HSE06 on r²SCAN geometries predicts that a Ga atom (neighbours O at 1.84, 1.86 and 2.16 Å; nearest metal Zn at 2.99 Å; 2.95 Å from the defect) with the most spin in its sphere at an O vacancy with one H 3.6 Å away (charge 0; as H on metal; the missing O was bonded to 1 In, 2 Ga and 1 Zn; the metals nearest to the vacant site are Ga at 1.8 Å, Zn at 2.7 Å, Ga at 3.0 Å, Ga at 3.4 Å and Ga at 3.7 Å) in a-InGaZnO₄ (low density, 4.75 g/cc) (remark: a learned potential made the glass; this form is never the stable one in HSE06) has a s-orbital spin population in the atom's PAW sphere of 0.225 electrons, a p-projected spin density integrated over the atomic PAW sphere of 0.121 electrons and a nd↑ − nd↓ in the atom's PAW sphere of 0.009 electrons.

LAK on r²SCAN geometries predicts that an O atom (neighbours Ga at 1.90 Å (which has 3 O), Ga at 1.95 Å (4 O), Zn at 1.99 Å (4 O), Zn at 2.15 Å (4 O); 1.58 Å from the defect) at an O vacancy (charge +1; the missing O was bonded to 2 Ga and 1 Zn; nearest metals Ga at 1.6 Å, Ga at 2.0 Å, Zn at 2.4 Å, Zn at 3.1 Å and Zn at 3.2 Å) in amorphous Ga-Zn oxide (Ga:Zn = 1:1) (remark: a learned potential made the glass; this form is never the stable one in HSE06) has a s-orbital spin population in the atom's PAW sphere of 0.005 electrons and a p-projected spin density integrated over the atomic PAW sphere of 0.052 electrons.

HSE06 on r²SCAN geometries predicts that an In atom (neighbours O at 2.04, 2.08, 2.14, 2.20 and 2.27 Å; nearest metal Zn at 3.19 Å; 5.29 Å from the defect) at an O vacancy (charge +1; the missing O was bonded to 2 In and 2 Zn; nearest metals Zn at 2.1 Å, In at 2.1 Å, Zn at 2.2 Å, In at 2.3 Å and Ga at 3.7 Å) in amorphous In-Ga-Zn-O (In:Ga:Zn = 5:1:6) (remark: a learned potential made the glass; the structure isn't a minimum in HSE06; it may ionize in a larger cell; this form is never the stable one in HSE06) has a s-orbital spin population in the atom's PAW sphere of 0.003 electrons, a p-projected spin density integrated over the atomic PAW sphere of 0.001 electrons and a nd↑ − nd↓ in the atom's PAW sphere of 0.000 electrons.